DFT results

Calculations on Ba2AgZn3In4 (space group P-4m2) with DFT (PBEsol) yield a density of states within about 0.4 eV of the Fermi level of 0.531 states/eV per atom.
With vdW-DF3-opt1, we obtain for a neutral N monovacancy (VN) (site 1 of 3) in InAl₂N₃ (space group Cc, #9) (36-atom supercell, referenced to the pure elements) (remark: doubtful: it includes the strain energy of another functional's geometry) a formation energy of 3.56 eV.